{"formula": "amorphous InGaZnO4 of low density (5.53 g/cm³)", "case": "Ga atom (bonded to 4 O; 3.93 Å from the defect) at an O vacancy holding one H (charge -1; as H on metal; the missing O was bonded to 1 In, 1 Ga and 2 Zn; nearest metals Zn at 1.9 Å, Ga at 1.9 Å, In at 2.3 Å, Zn at 2.4 Å and Ga at 3.5 Å)", "xc": "HSE06 on r²SCAN geometries", "remark": "such values missed their lab check; a learned potential made the glass; it may ionize in a larger cell; metals trap two of the electrons, and in HSE06 such forms are almost never as stable as charge +1", "quadrupole coupling C_Q of ⁷¹Ga [MHz]": -14.4}